DFT results

compound; symmetry; system; method; remark; result
cubic Mn2CoZn(1 1 0) surface; F-43m, cubic; film 4.0 angstroms in thickness; HSE06; -; net magnetic moment μ 2.58 μB/atom
tetragonal CaPd2PAs; I4mm, tetragonal; silicon dopant on an arsenic site, 1-in-9 replacement; HSE06; doubtful: it includes the strain energy of another functional's geometry; ΔE_sub -0.25 eV